Simulation summary

compound  method  remark  energy change on exchange with a surface atom [eV]
a single W adatom on Al(111) with Mg in a quarter of its top layer  r2SCAN+rVV10  the adatom is metastable, as it's lower once it enters or rearranges the surface; functionals disagree on its spin; the added element's arrangement is assumed  -3.090